Calculations on ZrTeS4 [P2/m] with r2SCAN+D3(BJ) yield an average Zr-site bond length (6 nearest neighbors) of 2.578 Å.